Ag16CdIn14TeSe16S16 (C2), no spin / HSEsol / ρ: 5.43 g cm⁻³
Ba2Zn(PO4)2 (C2/m), (001) surface / r²SCAN / electron affinity (semilocal DFT): 1.79 eV / ionisation energy I at the semilocal level: 5.96 eV